DFT results

With r²SCAN, we obtain for K2Sn(OH)6 (potassium hexahydroxostannate(IV)) (R-3, rhombohedral) a single-crystal elastic constant C15 of -3.4 GPa.